According to r2SCAN, the (116) surface plane of GaNdSb$_{2}$ (#122) has a surface energy of 0.67 J/m2. According to r2SCAN+rVV10, TaInMg$_{2}$O$_{6}$ (#146) has a shear modulus of 88 GPa and a Young's modulus of 225 GPa. According to r2SCAN, aluminium orthovanadate (#2) has an energy of formation of -2.86 eV/atom. At the r2SCAN+rVV10 level, the (021) surface plane of α-plumbic oxide (#60) shows a surface energy of 1.25 J/m2. At the r2SCAN level, Cd$_{3}$Th (#194) shows a net moment of 0.00 μB/atom. At the r2SCAN level, the (111) surface of MnFeGa2 (I4/mmm) shows a surface energy of 1.47 J/m2. According to r2SCAN, ZnRh$_{3}$Ca$_{2}$ (#166) has a shear modulus of 43 GPa and a Young's modulus of 116 GPa. At the r2SCAN level, Sr3SmRhO6 (R-3c) shows a volume of 14.5 Å³/atom.